First-principles data

Ga4InAs5 [R3m, No. 160] by HSE06 -> mass per unit volume 5.310 g/cc, mean nearest-neighbour distance 2.473 angstrom, cell length a 4.077 angstrom, lattice parameter c 50.08 angstrom, average As-site bond length (4 nearest neighbors) 2.500 angstrom